DFT results

| formula | space group | case | theory | remark | result | experimental value |
|---|---|---|---|---|---|---|
| β-TaON | - | - | r²SCAN | - | volumetric mass density 10.95 g/cc; E_compound − E_competing phases -53 meV/atom; cohesive energy (E_coh) 7.37 eV/atom | - |
| orthorhombic ZnSr2Si3 | No. 69 | - | r²SCAN | - | ΔE_f -0.51 eV/atom | - |
| trigonal VMg2O3 | No. 164 | - | r2SCAN+U with the gap of HSE06, with independent particles | - | imaginary refractive index k of the film at 248 nm 0.37; optical constant n of the film at a wavelength of 248 nm 2.24 | - |
| MnP-type PdSi | Pnma | - | anisotropic Eliashberg theory in r2SCAN | - | r2SCAN superconducting critical temperature from the anisotropic Eliashberg equations 0.2 K | superconducting temperature 0.93 K (B31) |
| Gd2ZrO5 | C2/c | - | r²SCAN | - | rigidity modulus 62 GPa; Young's modulus of elasticity 164 GPa | - |
| CaIrSn | P4/nmm | - | r2SCAN+rVV10 | - | volume 22.8 Å^3/atom | - |
| orthorhombic SnHgS | No. 67 | - | r2SCAN+rVV10 | - | magnetic moment 0.00 μB/atom | - |
| monoclinic Ta8Cr3O24 | No. 10 | temperature: 300 | Boltzmann equation in r2SCAN+U | without scattering by electrons or spins; metallic, and in good metals electrons carry most of the heat; the lattice part leaves out scattering by electrons, so may be too high | κ_l,avg at T = 300 K from r²SCAN+U 6.17 W/m-K; smallest principal value of the lattice thermal conductivity tensor at 300 K from the Boltzmann transport equation with r²SCAN+U 5.57 W/m-K; κ_lat anisotropy ratio (max/min) at 300 K from BTE calculations using r2SCAN with a Hubbard U correction 1.23 | - |
| trigonal ZnBaO2 | No. 152 | - | PBEsol, with HSE06's band energies | - | electron mobility weighted by the density-of-states effective mass to the power 3/2 16 cm²/Vs; electron mobility along the c axis 72 cm²/Vs | - |
| CuB4O7 | Cmcm | - | r2SCAN+U | - | K_0 227 GPa | - |
| Sm2InTe | Cmcm | - | HSE | 4f levels left out | calculated VBM–CBM gap 0.00 eV | - |
| orthorhombic TiP2 | No. 62 | - | r²SCAN | - | ΔE_f -0.88 eV/atom | - |
| CuAu-I ordered In0.5Ga0.5As | No. 115 | temperature: 300 | HSE | - | lattice thermal cond. κ_latt ∥ c (T = 300 K, HSE06, Boltzmann eq.) 19.96 W/m-K | In0.5Ga0.5As (alloy, F-43m): thermal conductivity 0.05 W/(cm K) (polycrystal, lattice part, minimum of the alloy series) |
| tetragonal ordered MgTe0.75Se0.25 | No. 115 | - | HSE | - | calculated minimum direct energy gap 3.03 eV; volumetric mass density 3.65 g/cc; E_compound − E_competing phases 15 meV/atom | - |
| tetragonal Ti2ZrHfP2 | No. 107 | (110) facet | r²SCAN | - | electron work function 3.70 eV | - |
| HgP2 | P-3m1 | - | HSE06, on the structure from r2SCAN+D4, of the electrons alone, at long wavelengths | - | birefringence Δn calculated with HSE06 1.315; index of refraction calculated with HSE06 4.356 | - |
| rhombohedral Ti4CN3 | No. 166 | - | linear response in LDA | - | highest Stoner factor 0.40 | - |
| tetragonal Pd3Sc2Y | No. 123 | - | r²SCAN | - | volumetric mass density 7.25 g/cc; E_compound − E_competing phases 18 meV/atom; cohesive energy (E_coh) 4.97 eV/atom; density of states at the Fermi energy 0.63 per eV per atom | - |
| rhombohedral ordered Mg0.8Zn0.2S | No. 160 | - | r2SCAN+rVV10 | - | r2SCAN phonon thermal conductivity in the a direction at 300 K from Boltzmann transport theory 20.36 W/m-K; lattice contribution to the thermal conductivity along b at 300 K (Boltzmann transport, r2SCAN meta-GGA) 20.36 W/m-K; κ_L along c at 300 K (r2SCAN-BTE) 10.66 W/m-K; phonon MFP at 50% of cumulative κ_L at 300 K from the Boltzmann transport equation with r2SCAN 56.1 nm; r2SCAN-BTE orientationally averaged lattice thermal conductivity at 300 K in the isotopically pure limit 17.90 W/m-K; r2SCAN BTE 4ph share of heat-carrying phonon scattering at T = 300 K 10.3 % | - |
| orthorhombic ZnSiN2 | - | - | an optimally tuned hybrid (PBE-based) | - | tuned short-range exact-exchange mixing parameter 26.0 %; mean-square spread of the Wannier orbital chosen for optimal tuning 1.36 Å² | - |
| triclinic Ni7Ta3 | No. 2 | (1-32) facet, no spin | r2SCAN+rVV10 | - | surface formation energy 2.99 J/m^2 | - |
| orthorhombic Fe2Sr3O5 | No. 71 | - | r2SCAN, with HSE06's ε∞ | - | frequency of the highest optical mode at the Γ point (LO–TO splitting included) 659 cm^-1; static birefringence Δn(0) 0.183 | - |
| tetragonal SnMgY | No. 139 | - | r²SCAN | - | volumetric mass density 5.02 g/cc; E_compound − E_competing phases -66 meV/atom; cohesive energy (E_coh) 3.71 eV/atom; density of states at the Fermi energy 0.33 per eV per atom | - |
| orthorhombic Y2Te5 | No. 63 | - | HSE | - | volumetric mass density 6.44 g/cc; E_compound − E_competing phases 22 meV/atom | - |